Calculated properties

Q: What does BEEF-vdW on rev-vdW-DF2 geometries give for an ordered monolayer of the alcohol C8H18O (R-OH → RO* + ½ H2, R = octyl) on clean NiAl(110) (molecules packed at 4.33 per nm², 1 to a cell) (remark: this kind of calculation missed its lab check; such changes were mostly too negative)?
A: The work function shift ΔΦ on coating is -1.86 eV.

Q: What does ωB97M-V//ωB97X-D3(BJ) give for the gas-phase abstraction Co(EtCp)2 + CH3 → Co(cyclo[C(CH2CH2)CHCHCHCH])(EtCp) + CH4?
A: The ratio of the Eckart tunneling-corrected to the uncorrected rate constant for the highest TS at 100 °C is 14, the ratio of the Eckart tunneling-corrected to the uncorrected rate constant for the highest TS at 200 °C is 4.4, the ratio of the Eckart tunneling-corrected to the uncorrected rate constant for the highest TS at 300 °C is 2.7 and the ratio of the Eckart tunneling-corrected to the uncorrected rate constant for the highest TS at 400 °C is 2.

Q: What does HSE06+D3(BJ) give for interstitial hydrogen close to the interface of a-Al$_{2}$O$_{3}$ on 1L MoS$_{2}$ (0.3 Å into the monolayer MoS2 from interface 2, bonded to 1 O at charge +1, bonded to 1 S at charge -1, Fermi level at the VBM of monolayer MoS2, against H2 molecules) (remark: one site in one model; not checked against measurements)?
A: The E$_{form}$(q = 0) is 1.30 eV and the E$_{form}$(q = -1) is 3.21 eV.

Q: What does GGA-PBEsol give for the band of the bend of NH bonded to two Si (the higher in wavenumber of 2 such; 3 modes per cell) at the reacting site before the step N-H* + HfBr4 → N-HfBr3* + HBr on (0001) face of beta-Si$_{3}$N$_{4}$ carrying 6.0 NH$_{2}$ sites and 6.0 NH sites per nm² (A$_{cell}$ = 1.5 nm²) (remark: such values missed their lab check in r2SCAN+rVV10)?
A: The intensity-weighted mean harmonic frequency is 1191 cm⁻¹.

Q: What does PBEsol + non-self-consistent spin-orbit coupling on rescaled r²SCAN geometries give for a freestanding 1.66 nm (101) film of IrSi (space group Pnma, orthorhombic) ([010] transport at 300 K, 24 atomic layers, two Ir-terminated surfaces with an as-cut outer Ir–Si interlayer distance of 0.21 Å) (remark: not checked against measurements; functionals differ widely on its moments)?
A: The ballistic Landauer conductance per unit width at μ − E$_{F}$ = -0.2 eV is 8.80 G₀/nm, the ballistic Landauer conductance per unit width at μ − E$_{F}$ = -0.1 eV is 10.8 G₀/nm, the ballistic Landauer conductance per unit width at μ − E$_{F}$ = +0.1 eV is 14.0 G₀/nm and the ballistic Landauer conductance per unit width at μ − E$_{F}$ = +0.2 eV is 12.6 G₀/nm.

Q: What does harmonic transition-state theory on rev-vdW-DF2 give for the reaction Ir(C2H4)2(Cp)* → Ir(C2H4)2* + (Cp)* on Ir(100) (remark: this method missed its lab check on barriers; DFT didn't follow the whole path)?
A: The log10 k$_{f}$(200 °C) in s⁻¹ is 10.4, the log10 k$_{f}$(300 °C) in s⁻¹ is 10.7, the log10 k$_{f}$(400 °C) in s⁻¹ is 10.9 and the log10 of the fraction of gas-phase collisions with the surface that lead to reaction at 300 °C is 0.0.

Q: What does CCSD(T)//ωB97X-D3(BJ) give for gaseous NiO (name: nickel monoxide) (remark: a ground state's spin is unsure)?
A: The EA_adiab is 1.42 eV.

Task: estimate the RPBE + harmonic transition-state theory on rescaled rev-vdW-DF2 geometries and vibrations result for penetration of atomic fluorine into the silicon-terminated (111) surface of NiSi$_{2}$ (most weakly bound F adatom at a coverage of 5.9 atoms/nm² (3 per cell), the rest remaining adsorbed, from its most stable surface site to its most stable subsurface site within 2.58 Å of the surface) (remark: not checked against measurements; a whole plane shifted sideways, so it may depend on the slab's size; the saddle leads to a state with another adatom moved).
Answer: log₁₀(k/s⁻¹) at 200 °C -32.9, log₁₀(k/s⁻¹) at 300 °C -25.1 and log₁₀(k/s⁻¹) at 400 °C -19.6